## Ti₃NbNi₂Al₆ (P2/m)
DFT (PBEsol) results
mean bond length between the Nb site and its 12 nearest neighbours: 2.815 Å